DFT results

La5Cr3Tc3O18 (P1) / DFT-r2SCAN / heat of formation -2.81 eV/atom